Task: estimate the r2SCAN+rVV10 result for Ag3As2Cs2K (space group R-3m).
Answer: E_hull 64 meV per atom, cohesive energy (E_coh) 2.65 eV atom⁻¹ and calculated density 5.17 g/cc

Q: What does r²SCAN give for green phase BaCuO5Tm2 (remark: 4f levels left out)?
A: The E_hull is 0.0 meV per atom, the calculated density is 8.69 g/cc and the net non-4f magnetic moment is 0.00 μB per formula unit.

Task: estimate the r2SCAN+rVV10 result for Cl6KRuTl2 (space group Pmmn).
Answer: E_hull 52 meV per atom, cohesive energy (E_coh) 3.28 eV atom⁻¹, calculated density 4.29 g/cc and ΔH_f (incl. SOC) -1.222 eV atom⁻¹

Task: estimate the r2SCAN+U result for NaYCoWO6 (space group P21).
Answer: E_hull 1 meV per atom and calculated density 6.50 g/cc